Calculations on the splitting of surface-bound ZnF into adsorbed zinc and fluorine atoms on Mo(110) with rev-vdW-DF2 (remark: the saddle is mainly another motion than the bond's breaking) yield a zinc-fluorine distance in the activated complex (bond being broken) of 2.20 Å, an abs(ν_imag) at the TS, rigid slab of 47 cm-1, a q_ads(TS), net Bader charge of -0.57 e and a ZPVE correction to the forward barrier height of -0.01 eV.

Calculations on the surface reaction ZnF(ads) + H(ads) → Zn(ads) + HF(ads) on Rh(111) with rev-vdW-DF2 (remark: the saddle is only one stage's, and another may be higher; DFT didn't follow the whole path) yield a zinc-fluorine distance in the activated complex (bond being broken) of 1.95 Å, a TS F···H distance (bond formation) of 1.33 Å, an abs(ν_imag) at the TS, rigid slab of 790 cm-1, a q_ads(TS), net Bader charge of 0.27 e and a ZPVE correction to the forward barrier height of -0.07 eV.